## AuBr2 [#2]
r2SCAN+rVV10 results
modulus of elasticity in shear: 5 GPa
E: 15 GPa

## Cs6HfS4 [#186]
r2SCAN+rVV10 results
modulus of elasticity in shear: 8 GPa
E: 19 GPa

## Na2Zn16Al [#160]
r²SCAN results
modulus of elasticity in shear: 34 GPa
E: 87 GPa

## cation-ordered rock-salt Li3NbO4
r²SCAN results
modulus of elasticity in shear: 65 GPa
E: 161 GPa

## Hf3SnN [#63]
r²SCAN results
modulus of elasticity in shear: 59 GPa
E: 158 GPa

## AgPS [#62]
r²SCAN results
modulus of elasticity in shear: 19 GPa
E: 51 GPa

## Cu3Ga [#139]
r²SCAN results
modulus of elasticity in shear: 41 GPa
E: 113 GPa

## TiVGaN [#186]
GGA-PBEsol results
modulus of elasticity in shear: 124 GPa
E: 303 GPa